Simulation summary

unsupported 8-cation-layer Hf₀.₅Zr₀.₅O₂ (210) slab cleaved from the antipolar Pbca phase, orientation given in the axes of a 10.0 × 5.2 × 5.1 Å cell, Hf planes alternating with Zr planes, 3 H₂O per surface, in-plane cell area 73 Å² / r2SCAN+rVV10 (remark: not checked against measurements; sensitive to the arrangement of H) / average cation–OH bond length for OH coordinated to 3 cations on the lower-vacuum-level face: 2.28 Å / average partial charge (Bader) on OH attached to 3 cations on the face where the vacuum level is lower: -0.70 e